| Formula | Space group | Case | Functional | Remark | Result | lab value |
|---|---|---|---|---|---|---|
| CaMgIn2Al | I-4m2 | - | optB88-vdW | - | mean density of states in a window of roughly ±0.2 eV centred on EF 0.252 states/eV per atom | - |
| CuAlO2 | R3m | - | vdW-DF2 | doubtful: it relaxed to a cell whose proportions differ from the given one's by over 8% | mean density of states in a window of roughly ±0.2 eV centred on EF 0.554 states/eV per atom; Fermi velocity averaged over the Fermi surface 0.908 10⁵ m/s | - |
| HfFe4Zr | F-43m | +1% uniaxial strain along [001] | DFT-LDA | - | mean density of states in a window of roughly ±0.2 eV centred on EF 1.396 states/eV per atom; spin polarisation near the Fermi level -20.22 %; maximum site-projected spin moment 1.193 μB | - |
| PtMo2Se2Te4 | P-6m2 | +1% biaxial strain in the (0001) plane | r2SCAN meta-GGA | - | mean density of states in a window of roughly ±0.2 eV centred on EF 0.351 states/eV per atom | - |
| La2HfRh4Si3 | P-4m2 | on the lattice of La2HfRh4Ge3 | GGA-PBEsol | - | mean density of states in a window of roughly ±0.2 eV centred on EF 0.513 states/eV per atom | - |
| V3Al2C2N3 | R3m | -3% biaxial strain in the (10-10) plane, other dimensions held | GGA-PBEsol | - | mean density of states in a window of roughly ±0.2 eV centred on EF 0.349 states/eV per atom; elastic strain energy 38.40 meV per atom; mean in-plane stress σ∥ (positive = tensile) -25.43 GPa | - |
| TaW7 | C2/m | -1.6% uniaxial strain along [100] | r2SCAN meta-GGA | - | mean density of states in a window of roughly ±0.2 eV centred on EF 0.342 states/eV per atom; elastic strain energy 4.863 meV per atom; uniaxial stress σ (positive in tension) -6.047 GPa | - |
| Ti4AuAl3 | P4/mmm | - | rev-vdW-DF2 | - | mean density of states in a window of roughly ±0.2 eV centred on EF 0.924 states/eV per atom | - |
| TaMoNiAl | F-43m | +1.5% uniaxial strain along [001], other dimensions held | GGA-PBEsol | - | mean density of states in a window of roughly ±0.2 eV centred on EF 0.514 states/eV per atom; Fermi velocity averaged over the Fermi surface 2.317 10⁵ m/s; elastic strain energy 2.636 meV per atom; uniaxial stress σ (positive in tension) 4.062 GPa | - |
| Pd2Zn3 | P-3m1 | +3% biaxial strain in the (0001) plane | r2SCAN meta-GGA | - | mean density of states in a window of roughly ±0.2 eV centred on EF 0.342 states/eV per atom; elastic strain energy 16.26 meV per atom; mean in-plane stress σ∥ (positive = tensile) 5.550 GPa | - |
| CeAuGe | P6_3mc | - | GGA-PBEsol | doubtful: the average over energy may be far from the value at the Fermi level itself, and can even change the other way | mean density of states in a window of roughly ±0.2 eV centred on EF 2.691 states/eV per atom | - |
| YPt2Sn2 | I4/mmm | - | r²SCAN+SOC | - | mean density of states in a window of roughly ±0.2 eV centred on EF 0.480 states/eV per atom | - |
| Ag5PdAl | P1 | - | r2SCAN meta-GGA | - | mean density of states in a window of roughly ±0.2 eV centred on EF 0.297 states/eV per atom | - |
| PtIrCu2Al6 | P3m1 | - | r2SCAN meta-GGA | - | mean density of states in a window of roughly ±0.2 eV centred on EF 0.197 states/eV per atom | - |
| CdO | Fm-3m | -0.8% biaxial strain in the (001) plane | r2SCAN meta-GGA | - | mean density of states in a window of roughly ±0.2 eV centred on EF 0.040 states/eV per atom; elastic strain energy 1.275 meV per atom; mean in-plane stress σ∥ (positive = tensile) -1.925 GPa | - |
| Fe2Pd5Ni2Si | P4/mmm | - | GGA-PBEsol | doubtful | mean density of states in a window of roughly ±0.2 eV centred on EF 1.085 states/eV per atom; spin polarisation near the Fermi level -68.66 %; maximum site-projected spin moment 2.983 μB | - |
| W2Ti | Cmcm | on the lattice of W2Mo | BLYP | - | mean density of states in a window of roughly ±0.2 eV centred on EF 0.888 states/eV per atom | - |
| Ta5VCr2 | I4/mmm | +4.5% biaxial strain in the (110) plane | r²SCAN-L | - | mean density of states in a window of roughly ±0.2 eV centred on EF 1.228 states/eV per atom | - |
| CoPt2Ni5 | I4/mmm | - | OFR2 | - | mean density of states in a window of roughly ±0.2 eV centred on EF 1.135 states/eV per atom; spin polarisation near the Fermi level -65.31 %; maximum site-projected spin moment 1.951 μB | - |
| HfPdCdAl | F-43m | - | DFT-LDA | - | mean density of states in a window of roughly ±0.2 eV centred on EF 0.354 states/eV per atom; Fermi velocity averaged over the Fermi surface 6.552 10⁵ m/s | - |
| YIr2In | P6_3/mmc | - | BEEF-vdW | - | mean density of states in a window of roughly ±0.2 eV centred on EF 1.188 states/eV per atom | - |
| TbFe4Au | F-43m | - | PBEsol+SOC | - | mean density of states in a window of roughly ±0.2 eV centred on EF 1.869 states/eV per atom; maximum site-projected spin moment 5.736 μB; maximum absolute m_orb over all atomic sites 1.367 μB | - |
| Pb2FeNbO6 | Fm-3m | - | MS1 | not the ground state; doubtful: the cell isn't fully relaxed | mean density of states in a window of roughly ±0.2 eV centred on EF 0.429 states/eV per atom; spin polarisation near the Fermi level -100 %; maximum site-projected spin moment 0.845 μB | PbFe0.5Nb0.5O3 (alloy, rhombohedral perovskite, R3): ordered moment 2.55 μB (polycrystal, for Fe, 4.2 K, neutron diffraction) |
| Sc2YSe | R3m | - | MS1 | - | mean density of states in a window of roughly ±0.2 eV centred on EF 0.860 states/eV per atom; Fermi velocity averaged over the Fermi surface 1.982 10⁵ m/s | - |
| MnFe3Al2 | Cmmm | at 8 GPa | DFT-LDA | - | mean density of states in a window of roughly ±0.2 eV centred on EF 1.001 states/eV per atom; spin polarisation near the Fermi level 39.59 %; maximum site-projected spin moment 1.310 μB | - |
| epsilon-Ti2N | P42/mnm | +1.2% biaxial strain in the (110) plane | GGA-PBEsol | - | mean density of states in a window of roughly ±0.2 eV centred on EF 0.490 states/eV per atom; elastic strain energy 5.082 meV per atom; mean in-plane stress σ∥ (positive = tensile) 5.661 GPa | - |
| Y2NiZn | P4/mmm | - | GGA-PBEsol | - | mean density of states in a window of roughly ±0.2 eV centred on EF 0.610 states/eV per atom; Fermi velocity averaged over the Fermi surface 4.318 10⁵ m/s; GH 36.33 GPa; Young's modulus (Voigt–Reuss–Hill average) 94.37 GPa; stiffness matrix element C11 132.0 GPa; stiffness matrix element C12 53.08 GPa | - |
| Hf2Nb3Te4 | Cm | +2.4% shear strain between [001] and [010] | HISS | - | mean density of states in a window of roughly ±0.2 eV centred on EF 0.297 states/eV per atom | - |
| HfCrN | P4/nmm | +2% uniaxial strain along [001], other dimensions held | r²SCAN+rVV10 | - | mean density of states in a window of roughly ±0.2 eV centred on EF 0.464 states/eV per atom; elastic strain energy 5.789 meV per atom; uniaxial stress σ (positive in tension) 8.114 GPa | - |
| CoAu5Ga2Bi2 | P3m1 | - | DFT-LDA | - | mean density of states in a window of roughly ±0.2 eV centred on EF 0.449 states/eV per atom | - |
| PtAu4Cu3 | Pmmm | - | rVV10 | - | mean density of states in a window of roughly ±0.2 eV centred on EF 0.326 states/eV per atom | - |
| Au2Al | P63/mmc | - | GGA-PBEsol | - | mean density of states in a window of roughly ±0.2 eV centred on EF 0.226 states/eV per atom | - |